First-principles data

crystal & case & theory & remark & reaction energy of the ligand uptake step [eV] \\
\hline
fluorinated monoclinic HfO2(-111), with 18.3 F per nm² & reaction HfBr* + F* + HBr(g) → HfBr2* + HF(g) at a top Hf atom (originally bonded to 6 F; already out on the surface, 6.3 Å from its lattice site), in a rebuilt form of the surface, 1.31 nm² cell & ωB97M-V//r²SCAN+rVV10 & not checked against measurements; the surface has many rebuilt forms, and lower ones may exist; the surface is metastable, as it has a lower form & 0.25 \\
α-AlF$_{3}$ (11$\bar{2}$0) surface & reaction Al(NMe2)2* + F* + Ga(NMe2)3(g) → Al(NMe2)3* + GaF(NMe2)2(g) at a top Al atom (originally bonded to 5 F), 1.39 nm² cell & RPBE//r²SCAN+rVV10 & not checked against measurements; a state may be metastable & 1.50 \\
GaF3(01-12) at its fivefold site & reaction Ga(CF3COO)2* + F* + CF3COOH(g) → Ga(CF3COO)3* + HF(g) at a top Ga atom (originally bonded to 5 F), 2.01 nm² cell & ωB97M-V//r²SCAN+rVV10 & not checked against measurements; a state may be metastable & 0.53 \\